Computed values

GGA-PBEsol predicts that a (0001)-oriented surface of rhombohedral Fe$_4$Mn [R$\bar{3}$m, #166] (8.0 Å thin film) has a γ$_{surf}$ of 3.2 J/m^2.
HSE gives a (100)-oriented surface of tetragonal GaAg$_2$BS$_4$ [I$\bar{4}$, #82] (11.0 Å thin film) a γ$_{surf}$ of 0.7 J/m^2.
HSE gives a (10$\bar{1}$0)-oriented surface of hexagonal Pd$_7$Pt$_2$ [P$\bar{6}$2m, #189] (6.6 Å thin film) (remark: doubtful: it includes the strain energy of another functional's geometry) a γ$_{surf}$ of 1.5 J/m^2.
PET-OMat-S (machine-learned potential) predicts that a (10$\bar{1}$0)-oriented surface of trigonal InAu$_3$Sc$_2$ [P$\bar{3}$m1, #164] (4.1 Å thin film) has a γ$_{surf}$ of 1.0 J/m^2.
HSE gives the (101) surface of CuAl5 [P4/mmm] (5.4 Å film) (remark: doubtful: it includes the strain energy of another functional's geometry) a γ$_{surf}$ of 1.0 J/m^2.
HSE predicts that a (110)-oriented surface of tetragonal Al$_5$Cu$_3$NiCo [P4mm, #99] (6.2 Å thin film) (remark: doubtful: it includes the strain energy of another functional's geometry) has a γ$_{surf}$ of 1.3 J/m^2.
HSE12s gives a (110)-oriented surface of monoclinic Sn$_2$Ag$_8$Mg [C2/m, #12] (3.9 Å thin film) (remark: doubtful: it includes the strain energy of another functional's geometry) a γ$_{surf}$ of 0.8 J/m^2.
DFT-LDA gives a (10$\bar{1}$0)-oriented surface of trigonal AlIn$_2$As$_3$ [P$\bar{3}$m1, #164] (10.2 Å thin film) (remark: doubtful: it includes the strain energy of another functional's geometry) a γ$_{surf}$ of 0.8 J/m^2.
BLYP predicts that a (100)-oriented surface of orthorhombic ordered PtGe$_{0.5}$Sn$_{0.5}$ [Pmmn, #59] (11.9 Å thin film) (remark: doubtful: it includes the strain energy of another functional's geometry) has a γ$_{surf}$ of 0.5 J/m^2.
HSE predicts that a (11$\bar{2}$0)-oriented surface of trigonal Zn$_2$BeSeTe$_2$ [P3m1, #156] (6.1 Å thin film) has a γ$_{surf}$ of 0.3 J/m^2.
DFT-LDA predicts that a (001)-oriented surface of cubic lutetium dodecaboride [Fm$\bar{3}$m, #225] (11.1 Å thin film) (remark: doubtful: it includes the strain energy of another functional's geometry) has a γ$_{surf}$ of 4.0 J/m^2.
GGA-PBEsol gives a (110)-oriented surface of cubic FeMoTa$_2$ [Fm$\bar{3}$m, #225] (8.8 Å thin film) a γ$_{surf}$ of 3.0 J/m^2.